Ca₂PdAu (space group Fm3̄m) was studied in HSE06, where its theoretical band gap equals 0.00 eV.